Calculated properties

Compound & Symmetry & System & Functional & Remark & Result \\
\hline
orthorhombic TiIrO$_{4}$ & #65 & In-for-Ir substitution, 1 in every 4 substituted & DFT-PBE & - & N(E) within ~0.4 eV of E$_{F}$ 0.360 states/eV per atom \\
trigonal Ge$_{2}$SbGaTe$_{5}$ & #156 & - & rVV10 & - & N(E) within ~0.4 eV of E$_{F}$ 0.388 states/eV per atom \\
monoclinic PdTaNbSe$_{6}$ & #8 & sheet, 1L nanosheet & PBE+D3(BJ) & - & enthalpy of formation -0.6 eV atom⁻¹ \\
trigonal InAlN$_{2}$ & #156 & neutral N vacancy (next to 1 Al and 3 In), biaxially strained by +1.6% in the (0001) plane (ordered-cell indices), supercell of 36 atoms & AM05 & doubtful & net magnetic moment of the simulation cell (spin only) 0.001 Bohr magnetons; highest spin moment of any atom 0.000 Bohr magnetons \\